{"formula": "Sc4PtAg3 intermetallic", "sg": "No. 123", "xc": "DFT-r2SCAN", "unscreened Drude plasma energy [eV]": 5.24, "minimum unscreened plasma energy over polarizations [eV]": 5.04, "energy of the lowest-lying plasmon [eV]": 11.34, "LSPR quality factor −ε′/ε″ (λ = 633 nm)": 0.50, "absorptance averaged over the solar spectrum in the opaque limit [%]": 40, "light transmittance τv of a 10 nm layer [%]": 54}
{"formula": "VMn11Ga2Al2 intermetallic", "sg": "No. 166", "xc": "DFT-r2SCAN", "resistivity–mean free path product along the worst axis [×10⁻¹⁶ Ω m²]": 20.4, "spin polarization P of the electric current [%]": 46}
{"formula": "rubidium chromium rhodium oxide RbCr2RhO8", "sg": "No. 12", "xc": "DFT-HSE06", "calculated energy gap [eV]": 2.13}
{"formula": "Tl3Tm2BiTe6", "sg": "C2/m", "xc": "r2SCAN+rVV10 shifted to the HSE06 gap", "RI (long-wavelength limit)": 3.43, "electronic part of the relative permittivity (εel)": 11.8, "n(589 nm)": 4.56, "long-wavelength Δn": 0.098, "refractive-index anisotropy at 589 nm": 0.509, "direct absorption onset at α = 1 μm⁻¹ [eV]": 1.67}
{"formula": "TiRuZn4 intermetallic", "sg": "No. 216", "xc": "DFT-r2SCAN", "calculated direct band gap [eV]": 0.11}
{"formula": "WCrPt6 intermetallic", "sg": "No. 123", "xc": "DFT-r2SCAN", "interband contribution to ε2 at 3 eV": 25, "interband contribution to ε2 at 5 eV": 7.0}
{"formula": "scandium titanium arsenide ScTi3As2", "sg": "No. 107", "xc": "DFT-r2SCAN", "incompressibility [GPa]": 124}
{"formula": "lithium barium iodide Li2BaI4", "sg": "No. 122", "xc": "r2SCAN+rVV10", "formation energy [eV/atom]": -1.64}
{"formula": "AgNiCl4", "sg": "P2/m", "xc": "r2SCAN+U+rVV10", "V/N [Å³ per atom]": 21.6}
{"formula": "lithium thallium fluoride LiTlF4", "sg": "No. 88", "xc": "DFT-r2SCAN", "average Bader volume per Li atom [Å3]": 3.0, "average Bader volume per Tl atom [Å3]": 13.6, "average Bader volume per F atom [Å3]": 13.5}
{"formula": "TiIr2Be intermetallic", "sg": "No. 225", "xc": "DFT-r2SCAN", "nearest-neighbour Ir–Be distance [Å]": 2.56, "nearest-neighbour Ti–Ir distance [Å]": 2.56}
{"formula": "cesium terbium magnesium telluride CsTbMgTe3", "sg": "No. 63", "xc": "r2SCAN+rVV10", "remark": "4f levels left out", "distance to the convex hull [meV atom⁻¹]": 0.0, "mass per unit volume [g cm⁻³]": 5.21, "ΔHf (incl. SOC) [eV/atom]": -1.456}
{"formula": "Y6Sb2As3Te", "sg": "No. 12", "xc": "r2SCAN+rVV10", "n(Y 4d) per atom summed over filled states": 2.0, "n(Sb 5s) per atom summed over filled states": 1.5, "centre of gravity of the occupied Sb 5s states with respect to the Fermi energy [eV]": -9.46, "n(Sb 5p) per atom summed over filled states": 3.9, "centre of gravity of the occupied Sb 5p states with respect to the Fermi energy [eV]": -2.51, "n(As 4s) per atom summed over filled states": 1.5}
{"formula": "ErZn5 intermetallic", "sg": "No. 194", "xc": "DFT-r2SCAN", "formation energy [eV/atom]": -0.32}
{"formula": "sodium lanthanum cobalt phosphide NaLaCo4P4", "sg": "No. 123", "xc": "DFT-r2SCAN", "absolute value of the nuclear quadrupole coupling constant of lanthanum [MHz]": 21.4, "highest La NQR frequency [MHz]": 4.58, "principal EFG component Vzz at the Co site [×10²¹ V/m²]": -1.64, "ηQ(Co)": 0.47, "absolute value of the nuclear quadrupole coupling constant of cobalt [MHz]": 16.6, "highest Co NQR frequency [MHz]": 3.48}
{"formula": "Ca3Zn2Ga4 intermetallic", "sg": "No. 12", "xc": "DFT-r2SCAN", "mean net atomic charge of Ca from Bader analysis [e]": 1.37, "mean net atomic charge of Zn from Bader analysis [e]": -0.46, "mean net atomic charge of Ga from Bader analysis [e]": -0.80}